Relaxed structures from a DFT study of the aqueous oxidation of the Si-Ge bond of Si(GeH3)(SiH3)(OH)-GeH3 (a cluster model of SiGe) by peracetic acid; 3 further explicit waters

They can include metastable forms and fragments. Learned potentials proposed many of the starting structures.

The reactants' complex (2 C, 2 Ge, 20 H, 7 O and 2 Si atoms, singlet), relaxed in B3LYP-D4 in a continuum of water:
33
pbc="F F F"
O -0.155 -1.393 0.663
Si -0.101 -1.166 -0.998
Si -1.739 -2.481 -2.056
Ge 2.072 -1.837 -1.743
Ge -0.465 1.144 -1.562
O 1.578 -0.458 2.397
O 2.57 0.117 1.544
C 2.327 1.409 1.227
C 3.413 1.947 0.349
O 1.343 2.018 1.596
O -0.962 1.471 3.107
O -4.049 0.352 -0.007
O -2.296 -0.614 1.926
H -1.018 -1.135 1.131
H -1.633 -2.305 -3.53
H -1.562 -3.925 -1.739
H -3.111 -2.083 -1.638
H 3.162 -0.843 -1.299
H 2.078 -1.896 -3.286
H 2.438 -3.238 -1.206
H -1.37 1.828 -0.514
H 0.854 1.94 -1.643
H -1.165 1.255 -2.935
H 0.932 -0.854 1.728
H 2.999 2.042 -0.668
H 4.289 1.288 0.325
H 3.69 2.95 0.704
H -1.403 2.332 3.055
H -0.13 1.582 2.596
H -3.533 0.999 -0.515
H -4.219 -0.366 -0.637
H -2.933 -0.26 1.263
H -1.899 0.179 2.363

The products' complex (2 C, 2 Ge, 20 H, 7 O and 2 Si atoms, singlet), relaxed in B3LYP-D4 in a continuum of water:
33
pbc="F F F"
O -0.209 1.373 0.037
Si 0.612 0.601 1.252
Si -0.906 -0.507 2.673
Ge 1.915 2.295 2.333
Ge 3.111 -1.42 1.08
O 1.599 -0.528 0.558
O -1.973 -1.967 -1.216
C -2.786 -0.979 -0.921
C -4.192 -1.408 -0.622
O -2.425 0.2 -0.873
O 1.096 2.654 -2.01
O 0.465 -1.464 -1.783
O 0.836 0.487 -3.667
H -0.983 0.905 -0.374
H -1.869 0.45 3.281
H -1.675 -1.537 1.923
H -0.168 -1.185 3.772
H 2.774 1.699 3.468
H 1.005 3.38 2.948
H 2.866 2.98 1.327
H 3.414 -2.337 -0.108
H 4.182 -0.347 1.314
H 2.748 -2.184 2.361
H 0.944 1.311 -3.126
H -4.863 -0.541 -0.592
H -4.197 -1.903 0.364
H -4.538 -2.142 -1.363
H 0.931 -1.135 -0.981
H 0.654 2.248 -1.227
H -1.007 -1.67 -1.428
H 0.584 -0.76 -2.469
H 0.04 0.639 -4.198
H 2.015 2.793 -1.734

An intermediate (2 C, 2 Ge, 20 H, 7 O and 2 Si atoms, singlet), relaxed in B3LYP-D4 in a continuum of water:
33
pbc="F F F"
O -0.664 0.342 -1.638
Si -1.395 0.421 -0.077
Si -2.426 -1.518 0.766
Ge -3.568 1.32 -1.044
Ge -1.219 2.337 1.401
O 0.269 0.048 0.653
O 0.894 -1.152 0.075
C 1.689 -1.815 0.922
C 1.735 -1.403 2.355
O 2.338 -2.729 0.424
O 2.455 1.553 -0.023
O 1.819 0.457 -2.262
O 2.757 -1.944 -2.271
H -1.256 0.488 -2.39
H -3.491 -1.112 1.727
H -3.103 -2.286 -0.319
H -1.525 -2.467 1.48
H -4.8 1.126 -0.108
H -4.027 0.676 -2.393
H -3.589 2.85 -1.353
H -0.243 2.251 2.6
H -0.805 3.584 0.58
H -2.622 2.645 1.981
H 2.329 2.514 -0.001
H 2.146 -0.385 2.429
H 0.719 -1.373 2.772
H 2.366 -2.105 2.911
H 1.645 1.17 0.394
H 2.65 -2.325 -1.37
H 0.816 0.373 -2.059
H 2.188 0.94 -1.438
H 2.214 -0.492 -2.266
H 3.707 -1.989 -2.462

A reactant or product on its own (2 Ge, 10 H, 2 O and 2 Si atoms, singlet), relaxed in B3LYP-D4 in a continuum of water:
16
pbc="F F F"
O -0.511 1.652 -1.079
Si 0.201 0.376 -0.275
Si 0.094 1.025 1.986
Ge 2.436 0.034 -1.069
O -0.595 -1.03 -0.548
Ge -2.277 -1.658 -0.222
H -0.472 1.669 -2.049
H -1.286 1.414 2.383
H 0.537 -0.092 2.862
H 0.992 2.188 2.225
H 2.44 -0.278 -2.583
H 3.112 -1.15 -0.343
H 3.312 1.285 -0.843
H -3.153 -1.194 -1.395
H -2.724 -1.059 1.12
H -2.108 -3.181 -0.172
